DFT results

Ga₈Te₃Se₃S₂ in Pm, no. 6; PBE+D3(BJ); hole mass (harmonic mean over directions): 0.220 m_e
Mo₂W₂S₇Se in Pm, no. 6; PBE+D3(BJ); hole mass (harmonic mean over directions): 0.719 m_e
VSiO₄ in I4₁md, no. 109; revTPSS (remark: doubtful); hole mass (harmonic mean over directions): 5.879 m_e
NbTaLi₂O₆ in R3̄, no. 148, (0001)-plane biaxial strain: +3%; DFT (PBE); hole mass (harmonic mean over directions): 1.894 m_e
InScN₂ in P2/m, no. 10; DFT-LDA; hole mass (harmonic mean over directions): 0.597 m_e
Zn₃HgS₃Se in P3m1, no. 156; optB88-vdW; hole mass (harmonic mean over directions): 0.369 m_e
ottemannite tin sesquisulfide; rVV10; hole mass (harmonic mean over directions): 0.811 m_e
TiSi₃O₈ in C2/m, no. 12, (010)-plane biaxial strain: +2.25%; DFT-LDA; hole mass (harmonic mean over directions): 1.764 m_e
Al₄PAs₃ in Pmm2, no. 25; DFT-LDA (remark: doubtful); hole mass (harmonic mean over directions): 0.262 m_e
tetragonal sodium niobate in P4/mbm, no. 127, (100)-plane biaxial strain: -0.5%; DFT (PBEsol) (remark: doubtful); hole mass (harmonic mean over directions): 1.624 m_e
Pb2ZrTiO6 in P4/mmm; mBJ; hole mass (harmonic mean over directions): 0.533 m_e
InGa3Se2S2 in P3m1, at 4 GPa; optB86b-vdW; hole mass (harmonic mean over directions): 0.265 m_e
SnGe₃Se₄ in Pm, no. 6, (001)-plane biaxial strain: +0.75%; DFT-LDA; hole mass (harmonic mean over directions): 0.409 m_e
Mo₄SSe₇ in Cm, no. 8, at a pressure of 4 GPa; PBE+D3(BJ); hole mass (harmonic mean over directions): 0.785 m_e
Ga₂TeSe in P3m1, no. 156; r2SCAN meta-GGA; hole mass (harmonic mean over directions): 0.285 m_e
SnTiPb₂O₆ in Amm2, no. 38, applied [001]–[010] shear of +4.5%; MS2 (remark: doubtful); hole mass (harmonic mean over directions): 0.710 m_e